compound  space group  case  theory  remark  result
individual Hf atom on the (100) surface of Ag  -  -  RPBE  the same calculation in r2SCAN+rVV10 missed its lab check on metal adatoms  adsorption energy referenced to the isolated gas-phase atom (negative if bound) -2.835 eV
4H-silicon carbide  P63mc  Mg_{Si}–C_{i} complex, on the quasi-cubic site of Si, net spin 0 μB at charge 0 and 1 μB at charge -1  DD-r2SCAN  such values missed their lab check  vertical transition energy for radiative electron capture, initial charge state 0 0.81 eV; vertical excitation energy from the defect level to the CBM, initial charge state -1 2.28 eV; vertical emission energy for radiative hole capture at charge state -1 1.23 eV; optical ionization energy (vertical) for hole detrapping from charge 0 2.69 eV
cubic zinc-blende AlN with 8.33% of the cations substituted by Li and 16.7% by Si  -  stress-free, one quasi-random Al36Si8Li4N48 cell  LDA  not checked against measurements  cell parameter a 4.316 Å
hydroxylated α-Al2O3(0001), with 5.1 terminal OH and 5.1 bridging OH per nm²  -  etch step *Al + *OH + HCl(g) + H2O(g) → *Al-Cl + H2O(g) + H2O(g) (HCl turning OH into H2O, with H2O as the proton's relay), 1.37 nm² cell  HSE06-D3(BJ)//r2SCAN+rVV10  not checked against measurements  combined adsorption energy E_ads of both molecules in the pre-reaction complex (negative if favourable) -1.25 eV; reaction energy from separated reactants to separated products -0.33 eV; ΔE_rxn (separated reactants → separated products, best site found) -0.42 eV; ΔE_rxn from isolated reactants to adsorbed products (before desorption) -1.97 eV; desorption energy E_des of both gas-phase products 1.64 eV